DFT results

Cleavage along the (0001) plane of GaInO₄Zn in R3m, no. 160 (cation-ordered R3m phase, cleaved between planes 1.96 Å apart, O-terminated on one side and Ga+O-terminated on the other) was studied in r2SCAN+rVV10 on r2SCAN geometries (remark: not checked against measurements; may depend on the slab's thickness), where its rigid work of separation (both faces together, unrelaxed) equals 4.75 J/m².